According to DFT-r2SCAN, monoclinic Co8S9Cl60 (No. 3) has a density of 2.57 g/cm³, an energy above competing phases of 45 meV/atom and a cohesive energy of 2.32 eV/atom. At the DFT-r2SCAN level, cubic CuCaO3 (No. 221) shows a density of 4.78 g/cm³, an energy above competing phases of 212 meV/atom, a cohesive energy of 4.39 eV/atom and a states at Fermi level of 0.51 per eV per atom. At the r2SCAN+rVV10 level, rhombohedral Sr3BaN2Cl2 (No. 160) shows a density of 4.37 g/cm³, an energy above competing phases of 5 meV/atom and a cohesive energy of 4.26 eV/atom. At the DFT-r2SCAN level, PbFeO3 (I4mm) shows a density of 8.53 g/cm³ and a cohesive energy of 4.54 eV/atom. In the lab, BaTe (Fm-3m) shows a density of 5.13 g/cm³ (298 K) and a cohesive energy of 707 kJ/mol (heats of formation). According to r2SCAN+rVV10, rock-salt BaTe (No. 225) has a density of 5.10 g/cm³, an energy above competing phases of -314 meV/atom and a cohesive energy of 4.48 eV/atom. According to DFT-r2SCAN, rhombohedral ZrLi2TeO6 (No. 146) has a density of 5.09 g/cm³, an energy above competing phases of -2 meV/atom and a cohesive energy of 5.12 eV/atom. Experiment gives YTlSe2 (monoclinic) a density of 6.34 g/cm³ (X-ray). At the r2SCAN+rVV10 level, rhombohedral YTlSe2 (No. 166) shows a density of 6.56 g/cm³, an energy above competing phases of -57 meV/atom and a cohesive energy of 4.63 eV/atom. At the DFT-r2SCAN level, cubic HgTi3O (No. 221) shows a density of 8.17 g/cm³ and a states at Fermi level of 0.411 per eV per atom. As measured, Al2Y (Fd-3m) has a density of 3.933 g/cm³ (X-ray density). According to DFT-r2SCAN, C15 Al2Y has a density of 3.92 g/cm³, an energy above competing phases of -93 meV/atom, a cohesive energy of 4.35 eV/atom and a states at Fermi level of 0.60 per eV per atom. Experiment gives KH2AsO4 (I-42d) a density of 2.87 g/cm³ (single crystal). At the r2SCAN+rVV10 level, KH2AsO4 (Fdd2) shows a density of 2.95 g/cm³, an energy above competing phases of -27 meV/atom and a cohesive energy of 4.01 eV/atom. According to r2SCAN+rVV10, monoclinic LiBr3·H2O (No. 8) has a density of 2.85 g/cm³ and a cohesive energy of 2.85 eV/atom. According to DFT-r2SCAN, orthorhombic Ga3AsS3 (No. 31) has a density of 4.02 g/cm³ and a cohesive energy of 3.54 eV/atom. At the DFT-r2SCAN level, cubic OsV6Si (No. 200) shows a density of 8.28 g/cm³, a cohesive energy of 5.54 eV/atom and a states at Fermi level of 0.717 per eV per atom. At the DFT-r2SCAN level, Zn(SeCN)2 (P212121) shows a density of 2.84 g/cm³ and a cohesive energy of 4.34 eV/atom. At the r2SCAN+rVV10 level, orthorhombic InTl3Cl4 (No. 25) shows a density of 6.18 g/cm³, an energy above competing phases of 25 meV/atom and a cohesive energy of 3.02 eV/atom. At the DFT-r2SCAN level, tetragonal PaRaO2N (No. 127) shows a density of 9.45 g/cm³ and a cohesive energy of 6.58 eV/atom. At the DFT-r2SCAN level, CsSnF5 (Cm) shows a density of 4.99 g/cm³. At the DFT-r2SCAN level, PdSiS (Pca21) shows a density of 5.61 g/cm³, an energy above competing phases of 154 meV/atom and a cohesive energy of 4.47 eV/atom. According to r2SCAN+rVV10, cubic Mg3AsCl3 (No. 221) has a density of 2.90 g/cm³, an energy above competing phases of 54 meV/atom and a cohesive energy of 3.43 eV/atom. According to DFT-r2SCAN, orthorhombic Ga2NiCa (No. 63) has a density of 5.51 g/cm³, an energy above competing phases of 5 meV/atom, a cohesive energy of 3.63 eV/atom and a states at Fermi level of 0.45 per eV per atom. At the r2SCAN+rVV10 level, MgAl2SiAs4 (I-42m) shows a density of 3.67 g/cm³ and a cohesive energy of 3.80 eV/atom. According to DFT-r2SCAN, tetragonal Cd2Cs (No. 129) has a density of 4.94 g/cm³, an energy above competing phases of 14 meV/atom, a cohesive energy of 1.02 eV/atom and a states at Fermi level of 0.35 per eV per atom. According to r2SCAN+rVV10, orthorhombic SnIF (No. 62) has a density of 5.28 g/cm³, an energy above competing phases of 12 meV/atom and a cohesive energy of 3.41 eV/atom. According to DFT-r2SCAN, hexagonal Al2Rh3La (No. 191) has a density of 7.97 g/cm³, an energy above competing phases of 94 meV/atom, a cohesive energy of 5.53 eV/atom and a states at Fermi level of 0.52 per eV per atom. According to r2SCAN+rVV10, monoclinic ZnNaRbTe2 (No. 12) has a density of 3.90 g/cm³, an energy above competing phases of 62 meV/atom and a cohesive energy of 2.63 eV/atom. According to r2SCAN+rVV10, monoclinic K2SbAsSe4 (No. 5) has a density of 3.88 g/cm³, an energy above competing phases of 21 meV/atom and a cohesive energy of 3.06 eV/atom. According to DFT-PBE, tetragonal Ni2YB2 (No. 139) has a density of 6.63 g/cm³, an energy above competing phases of 119 meV/atom, a cohesive energy of 5.69 eV/atom and a states at Fermi level of 0.86 per eV per atom. At the r2SCAN+rVV10 level, tetragonal Bi2Ba4O (No. 107) shows a density of 6.29 g/cm³, an energy above competing phases of -64 meV/atom and a cohesive energy of 4.14 eV/atom. According to DFT-r2SCAN, Zn3SiO5 (C2) has a density of 4.25 g/cm³, an energy above competing phases of 141 meV/atom and a cohesive energy of 4.57 eV/atom. According to r2SCAN+rVV10, orthorhombic MoBa3O3N2 (No. 42) has a density of 5.95 g/cm³, an energy above competing phases of -60 meV/atom and a cohesive energy of 5.61 eV/atom. As measured, PbCl2 (Pnma) has a cohesive energy of 797.8 kJ/mol, or 2.756 eV per atom (standard enthalpy of atomisation at 298 K). As measured, PbCl2 (cotunnite, Pnma) has a density of 5.9 g/cm³. At the DFT-r2SCAN level, cubic PbCl2 (No. 225) shows a density of 5.37 g/cm³, an energy above competing phases of 19 meV/atom and a cohesive energy of 3.18 eV/atom. At the rev-vdW-DF2 level, hexagonal Ga2Mg (No. 194) shows a density of 4.75 g/cm³, an energy above competing phases of 0 meV/atom and a states at Fermi level of 0.29 per eV per atom.